Simulation summary

(011) tetraphosphorus hexaoxide surface (space group P2$_{1}$/m, No. 11) by r2SCAN+rVV10 -> surface energy γ 0.13 J m⁻²
Y-Pd-Au compound YPdAu$_{2}$ (space group Pmmn, No. 59) by r2SCAN -> E$_{form}$ -0.81 eV atom⁻¹
Y$_{2}$SbSe (space group Pmmn, No. 59) by r2SCAN -> average volume per atom 26.9 Å3/atom
Sr5Ga6O14 (space group P21/c), La on Sr's site by r2SCAN, against HSE06's band edges -> defect donor level below the conduction band edge 0.04 eV, acceptor charge transition level referenced to the VBM 4.72 eV, ionization energy of the deepest defect level, measured from the nearer band edge 0.04 eV
CsO₈P₂Ta (space group C2/m, No. 12) by HSE06 -> E$_{form}$ -2.60 eV atom⁻¹
Lu-Co-Al compound LuCoAl (space group Amm2, No. 38) by r2SCAN, from the Fermi surface -> directionally averaged Drude plasma energy 1.64 eV
tetragonal lanthanum vanadate (space group I4$_{1}$/amd, No. 141) by r2SCAN, of the electrons alone, at long wavelengths -> birefringence Δn 0.206, index of refraction 1.978
SrGe$_{4}$O$_{9}$ (space group P321, No. 150) by r2SCAN -> volumetric mass density 4.87 g/cc, cohesive energy E$_{c}$ 5.14 eV atom⁻¹